{"formula": "TiP₄", "sg": "C2/c", "xc": "DFT (r2SCAN)", "E_f [eV atom⁻¹]": -0.48}
{"formula": "Nb₅CuSn₃", "sg": "P6₃/mcm", "xc": "BEEF-vdW", "E_f [eV atom⁻¹]": -0.10}
{"formula": "BaCaYAlPo₅", "sg": "Cmc2₁", "xc": "r2SCAN+rVV10", "E_f [eV atom⁻¹]": -1.24}
{"formula": "ThRhSb", "sg": "F-43m", "xc": "r2SCAN+D4", "E_f [eV atom⁻¹]": -1.17}
{"formula": "Li₂PdH", "sg": "P3m1", "xc": "DFT (r2SCAN)", "E_f [eV atom⁻¹]": -0.34}
{"formula": "NdNi2As2", "sg": "Pnma", "case": "no spin", "xc": "DFT (r2SCAN)", "E_f [eV atom⁻¹]": -0.91}
{"formula": "Ho₂ScNi₂", "sg": "C2/m", "xc": "DFT (r2SCAN)", "E_f [eV atom⁻¹]": -0.35}
{"formula": "defect chalcopyrite HgAl₂Se₄", "xc": "r2SCAN+rVV10", "E_f [eV atom⁻¹]": -0.81}
{"formula": "Hf2N2Po", "sg": "Immm", "xc": "r2SCAN+rVV10", "E_f [eV atom⁻¹]": -1.54}
{"formula": "NdSBr", "sg": "P2₁/c", "xc": "DFT (r2SCAN)", "E_f [eV atom⁻¹]": -2.33}
{"formula": "In(SeO4)(OH)", "sg": "Cc", "xc": "DFT (r2SCAN)", "E_f [eV atom⁻¹]": -1.14}
{"formula": "Bi2MnO6", "sg": "P312", "xc": "DFT (r2SCAN)", "E_f [eV atom⁻¹]": -1.38}